Relaxed structures from a DFT study of the D022 Al3Ti(112) / 7 atomic planes of N-terminated rock-salt TiN(111) / D022 Al3Ti(112) junction

They can include metastable forms and reference structures, such as a clean host or a free molecule. Learned potentials proposed many of the starting structures, and made any amorphous part.

The stack (84 Al, 40 N and 58 Ti atoms), relaxed in r2SCAN under constraints:
182
Lattice="5.3337 0 0 0 15.1146 0 0 0 42" pbc="T T F"
Al 1.005 0.562 6.5
Ti 3.672 0.562 6.5
Al 2.34 3.081 6.5
Al 5.005 3.081 6.5
Al 1.005 5.6 6.5
Ti 3.672 5.6 6.5
Al 2.34 8.119 6.5
Al 5.005 8.119 6.5
Al 1.005 10.638 6.5
Ti 3.672 10.638 6.5
Al 2.34 13.157 6.5
Al 5.005 13.157 6.5
Ti 1.005 1.994 8.791
Al 3.672 1.994 8.791
Al 2.338 4.513 8.791
Al 5.007 4.513 8.791
Ti 1.005 7.033 8.791
Al 3.672 7.033 8.791
Al 2.338 9.552 8.791
Al 5.007 9.552 8.791
Ti 1.005 12.071 8.791
Al 3.672 12.071 8.791
Al 2.338 14.59 8.791
Al 5.007 14.59 8.791
Al 2.348 0.904 11.06
Al 5.017 0.912 11.075
Al 1.028 3.426 11.059
Ti 3.697 3.437 11.12
Al 2.341 5.949 11.057
Al 5.009 5.965 11.088
Al 0.99 8.456 11.094
Ti 3.654 8.466 11.14
Al 2.351 10.971 11.137
Al 4.999 10.953 11.106
Al 1.009 13.481 11.067
Ti 3.674 13.479 11.1
Al 2.407 2.359 13.305
Ti 1.007 4.799 13.303
Al 3.687 14.912 13.341
Ti 1.011 14.959 13.276
Al 5.056 2.368 13.426
Al 3.673 5.044 13.355
Al 2.288 7.369 13.365
Ti 1.048 9.859 13.355
Al 5.051 12.394 13.364
Al 2.352 12.479 13.436
Al 5.042 7.426 13.452
Al 3.701 9.905 13.639
Ti 4.076 0.979 15.71
Ti 1.306 2.478 15.745
Al 4.105 3.999 15.738
Al 1.527 5.565 15.795
Al 1.539 8.55 15.833
Al 1.472 11.394 15.795
Al 4.045 12.939 15.8
Al 1.422 14.434 15.775
N 0.499 12.953 16.722
N 0.524 0.858 16.812
N 3.152 2.484 16.791
N 0.493 4.039 16.813
N 3.176 5.359 16.848
N 0.728 7.019 16.809
N 3.167 14.464 16.777
N 0.672 9.99 16.871
N 3.132 11.606 16.877
N 3.147 8.499 16.968
Ti 4.895 8.51 17.879
Ti 2.213 0.951 18.038
Ti 4.932 2.413 18.022
Ti 4.968 5.476 18.029
Ti 2.315 3.925 18.089
Ti 2.376 6.999 18.093
Ti 2.391 10.015 18.116
Ti 4.987 11.429 18.069
Ti 4.93 14.602 18.069
Ti 2.343 13.013 18.18
N 4.053 0.92 19.243
N 4.1 3.967 19.237
N 1.441 5.469 19.238
N 4.136 6.992 19.223
N 1.386 2.428 19.259
N 1.448 8.488 19.262
N 4.128 9.974 19.256
N 1.407 11.512 19.276
N 4.082 13.021 19.262
N 1.39 14.53 19.259
Ti 3.241 2.452 20.446
Ti 0.52 0.914 20.491
Ti 0.535 3.979 20.454
Ti 3.23 5.451 20.484
Ti 0.558 6.961 20.455
Ti 3.247 8.491 20.486
Ti 0.54 9.982 20.459
Ti 3.178 11.5 20.484
Ti 0.486 13.026 20.476
Ti 3.199 14.544 20.53
N 2.298 0.925 21.679
N 4.97 2.43 21.67
N 2.321 3.959 21.657
N 5.004 5.453 21.652
N 2.324 6.985 21.674
N 5.012 8.485 21.689
N 2.301 9.982 21.673
N 4.968 11.506 21.687
N 2.284 13.024 21.692
N 4.963 14.551 21.678
Ti 1.404 2.433 22.751
Ti 4.101 3.96 22.776
Ti 1.434 5.488 22.807
Ti 4.12 6.954 22.764
Ti 4.101 13.087 22.846
Ti 4.062 0.857 22.857
Ti 1.432 8.563 22.948
Ti 4.026 10.009 22.876
Ti 1.472 11.436 22.937
Ti 1.306 14.482 22.922
N 3.225 8.387 24.047
N 0.594 1.056 24.091
N 3.208 2.448 24.12
N 0.445 10.001 24.094
N 3.224 11.607 24.059
N 0.606 12.953 24.117
N 3.035 14.569 24.109
N 0.535 3.956 24.231
N 3.225 5.409 24.191
N 0.599 6.938 24.208
Al 2.291 0.95 25.117
Al 4.953 2.371 25.116
Ti 4.907 11.544 25.095
Al 2.318 3.892 25.161
Al 4.978 5.512 25.172
Al 2.402 6.992 25.181
Ti 4.872 8.504 25.165
Al 2.359 13.031 25.161
Al 0.728 2.438 27.518
Ti 3.385 2.368 27.528
Al 0.804 7.561 27.539
Al 2.109 10.011 27.496
Al 4.721 10.025 27.547
Al 0.722 12.569 27.49
Al 4.7 14.998 27.528
Al 2.057 5.027 27.565
Ti 3.48 7.402 27.62
Al 2.095 14.982 27.619
Al 4.693 4.908 27.671
Ti 3.396 12.457 27.659
Ti 0.744 0.973 29.823
Al 3.411 0.969 29.838
Al 2.075 3.492 29.824
Ti 0.742 6.024 29.825
Al 2.088 8.545 29.843
Ti 0.752 11.06 29.829
Al 4.747 3.466 29.87
Al 3.411 6.023 29.883
Al 4.759 8.545 29.861
Al 3.418 11.038 29.868
Al 2.072 13.56 29.875
Al 4.753 13.577 29.853
Al 2.08 2.069 32.149
Al 4.745 2.069 32.149
Al 0.745 4.588 32.149
Ti 3.412 4.588 32.149
Al 2.08 7.107 32.149
Al 4.745 7.107 32.149
Al 0.745 9.627 32.149
Ti 3.412 9.627 32.149
Al 2.08 12.146 32.149
Al 4.745 12.146 32.149
Al 0.745 14.665 32.149
Ti 3.412 14.665 32.149
Al 2.078 0.637 34.44
Al 4.747 0.637 34.44
Ti 0.745 3.156 34.44
Al 3.412 3.156 34.44
Al 2.078 5.675 34.44
Al 4.747 5.675 34.44
Ti 0.745 8.194 34.44
Al 3.412 8.194 34.44
Al 2.078 10.713 34.44
Al 4.747 10.713 34.44
Ti 0.745 13.232 34.44
Al 3.412 13.232 34.44

One of the parted halves (42 Al, 40 N and 44 Ti atoms), relaxed in r2SCAN with the first 24 atoms held:
126
Lattice="5.3337 0 0 0 15.1146 0 0 0 42" pbc="T T F"
Al 2.492 1.734 6.5
Al 5.157 1.734 6.5
Al 1.158 4.253 6.5
Ti 3.825 4.253 6.5
Al 2.492 6.772 6.5
Al 5.157 6.772 6.5
Al 1.158 9.291 6.5
Ti 3.825 9.291 6.5
Al 2.492 11.81 6.5
Al 5.157 11.81 6.5
Al 1.158 14.329 6.5
Ti 3.825 14.329 6.5
Ti 1.158 0.647 8.791
Al 3.825 0.647 8.791
Al 2.49 3.166 8.791
Al 5.159 3.166 8.791
Ti 1.158 5.685 8.791
Al 3.825 5.685 8.791
Al 2.49 8.205 8.791
Al 5.159 8.205 8.791
Ti 1.158 10.724 8.791
Al 3.825 10.724 8.791
Al 2.49 13.243 8.791
Al 5.159 13.243 8.791
Al 2.503 9.603 11.04
Al 1.166 12.169 11.042
Al 1.152 2.071 11.094
Ti 3.821 2.07 11.145
Al 2.494 4.582 11.084
Al 5.158 4.596 11.131
Al 1.16 7.108 11.093
Ti 3.831 7.105 11.125
Al 5.16 9.639 11.112
Ti 3.839 12.172 11.081
Al 2.506 14.659 11.064
Al 5.168 14.675 11.092
Al 2.51 11.087 13.156
Al 2.449 0.947 13.32
Al 2.488 6.094 13.307
Ti 1.186 13.507 13.348
Al 5.188 0.995 13.426
Ti 1.185 3.438 13.404
Ti 1.178 8.569 13.364
Al 5.194 11.109 13.395
Al 3.863 13.65 13.413
Al 3.846 3.588 13.469
Al 5.218 6.053 13.467
Al 3.848 8.604 13.459
Al 5.22 9.394 15.745
Al 5.224 12.74 15.743
Al 2.313 2.068 15.796
Al 5.252 3.483 15.815
Ti 2.346 4.985 15.833
Al 2.385 8.019 15.777
Ti 2.412 11.112 15.792
Al 2.351 14.164 15.776
N 3.404 9.535 16.708
N 3.406 12.661 16.707
N 3.122 0.54 16.76
N 3.4 3.493 16.752
N 3.205 6.567 16.814
N 0.624 11.088 16.755
N 0.712 2.101 16.92
N 0.671 4.972 16.882
N 0.751 8.147 16.924
N 0.717 14.041 16.903
Ti 1.475 0.506 18.049
Ti 4.201 2.015 18.034
Ti 4.296 5.086 18.023
Ti 4.171 8.002 18.026
Ti 4.216 14.127 18.027
Ti 1.482 6.575 18.053
Ti 1.607 9.599 18.119
Ti 4.335 11.092 18.056
Ti 1.569 12.592 18.132
Ti 1.565 3.531 18.186
N 5.078 0.513 19.244
N 2.451 2.009 19.28
N 5.099 3.535 19.285
N 2.446 5.059 19.268
N 5.093 6.565 19.27
N 2.464 8.068 19.274
N 5.123 9.589 19.267
N 2.492 11.091 19.264
N 5.116 12.607 19.277
N 2.45 14.13 19.255
Ti 0.673 8.076 20.439
Ti 3.314 0.511 20.474
Ti 0.683 2.037 20.49
Ti 3.364 3.521 20.515
Ti 0.634 5.051 20.528
Ti 3.315 6.575 20.482
Ti 3.321 9.584 20.524
Ti 0.638 11.118 20.537
Ti 3.345 12.621 20.464
Ti 0.662 14.099 20.481
N 1.546 0.508 21.598
N 4.212 2.027 21.596
N 1.553 3.542 21.608
N 4.226 5.05 21.599
N 1.552 6.554 21.596
N 4.214 8.078 21.596
N 1.575 9.596 21.595
N 4.247 11.086 21.603
N 1.56 12.601 21.601
N 4.226 14.117 21.592
Ti 5.062 0.51 23.128
Ti 2.393 2.024 23.146
Ti 2.388 5.048 23.147
Ti 5.061 6.565 23.138
Ti 2.397 8.072 23.141
Ti 5.057 9.582 23.148
Ti 2.392 14.119 23.135
Ti 5.062 3.535 23.159
Ti 2.388 11.095 23.154
Ti 5.06 12.609 23.152
N 3.302 0.512 23.851
N 0.631 2.021 23.859
N 3.298 3.538 23.863
N 0.631 5.053 23.865
N 3.302 6.561 23.855
N 0.635 8.072 23.853
N 3.302 9.582 23.865
N 0.634 11.094 23.867
N 3.301 12.608 23.857
N 0.635 14.119 23.858

One of the parted halves (45 Al and 15 Ti atoms), relaxed in r2SCAN with the first 24 atoms held:
60
Lattice="5.3337 0 0 0 15.1146 0 0 0 42" pbc="T T F"
Al 0.246 0.745 32.135
Ti 2.913 0.745 32.135
Al 1.581 3.264 32.135
Al 4.245 3.264 32.135
Al 0.246 5.784 32.135
Ti 2.913 5.784 32.135
Al 1.581 8.303 32.135
Al 4.245 8.303 32.135
Al 0.246 10.822 32.135
Ti 2.913 10.822 32.135
Al 1.581 13.341 32.135
Al 4.245 13.341 32.135
Ti 0.246 2.178 34.426
Al 2.913 2.178 34.426
Al 1.579 4.697 34.426
Al 4.247 4.697 34.426
Ti 0.246 7.216 34.426
Al 2.913 7.216 34.426
Al 1.579 9.735 34.426
Al 4.247 9.735 34.426
Ti 0.246 12.254 34.426
Al 2.913 12.254 34.426
Al 1.579 14.774 34.426
Al 4.247 14.774 34.426
Al 2.904 1.36 25.143
Al 2.906 6.398 25.143
Al 2.904 11.435 25.146
Ti 0.237 1.502 25.339
Al 1.534 3.971 25.259
Al 4.276 3.973 25.258
Ti 0.239 6.54 25.339
Al 1.536 9.007 25.259
Al 4.278 9.01 25.258
Ti 0.238 11.577 25.339
Al 1.533 14.047 25.26
Al 4.274 14.049 25.258
Al 1.57 0.402 27.534
Al 4.244 0.401 27.535
Ti 2.907 2.905 27.518
Al 1.572 5.44 27.534
Al 4.246 5.44 27.535
Ti 2.908 7.943 27.519
Al 1.57 10.477 27.534
Al 4.245 10.477 27.536
Ti 2.906 12.982 27.518
Al 0.24 2.943 27.577
Al 0.242 7.98 27.577
Al 0.239 13.018 27.577
Al 1.572 1.83 29.841
Al 4.249 1.83 29.841
Ti 0.245 4.355 29.849
Al 2.912 4.355 29.828
Al 1.572 6.868 29.84
Al 4.25 6.869 29.841
Ti 0.243 9.393 29.848
Al 2.91 9.393 29.828
Al 1.571 11.907 29.84
Al 4.248 11.907 29.84
Ti 0.244 14.431 29.849
Al 2.911 14.431 29.828

One of the parted halves (45 Al and 15 Ti atoms, net moment 0.4 μB), relaxed in r2SCAN with the first 24 atoms held:
60
Lattice="5.3337 0 0 0 15.1146 0 0 0 42" pbc="T T F"
Al 0.246 0.745 32.135
Ti 2.913 0.745 32.135
Al 1.581 3.264 32.135
Al 4.245 3.264 32.135
Al 0.246 5.784 32.135
Ti 2.913 5.784 32.135
Al 1.581 8.303 32.135
Al 4.245 8.303 32.135
Al 0.246 10.822 32.135
Ti 2.913 10.822 32.135
Al 1.581 13.341 32.135
Al 4.245 13.341 32.135
Ti 0.246 2.178 34.426
Al 2.913 2.178 34.426
Al 1.579 4.697 34.426
Al 4.247 4.697 34.426
Ti 0.246 7.216 34.426
Al 2.913 7.216 34.426
Al 1.579 9.735 34.426
Al 4.247 9.735 34.426
Ti 0.246 12.254 34.426
Al 2.913 12.254 34.426
Al 1.579 14.774 34.426
Al 4.247 14.774 34.426
Al 2.909 1.337 25.174
Al 2.907 6.395 25.161
Al 2.908 11.409 25.176
Ti 0.243 1.504 25.326
Al 1.54 3.979 25.269
Al 4.281 3.983 25.268
Ti 0.241 6.542 25.33
Al 1.538 9.006 25.261
Al 4.283 9.009 25.26
Ti 0.242 11.573 25.329
Al 1.54 14.047 25.267
Al 4.283 14.052 25.268
Al 1.574 0.402 27.539
Al 4.25 0.403 27.542
Ti 2.911 2.908 27.515
Al 1.575 5.443 27.54
Al 4.249 5.444 27.543
Ti 2.911 7.947 27.52
Al 1.574 10.477 27.539
Al 4.251 10.478 27.54
Ti 2.913 12.984 27.516
Al 0.245 2.942 27.575
Al 0.245 7.981 27.576
Al 0.246 13.013 27.578
Al 1.573 1.831 29.84
Al 4.251 1.832 29.841
Ti 0.245 4.354 29.848
Al 2.912 4.354 29.829
Al 1.573 6.869 29.843
Al 4.251 6.87 29.842
Ti 0.245 9.394 29.849
Al 2.912 9.394 29.83
Al 1.574 11.908 29.841
Al 4.251 11.909 29.841
Ti 0.245 14.432 29.849
Al 2.912 14.43 29.83
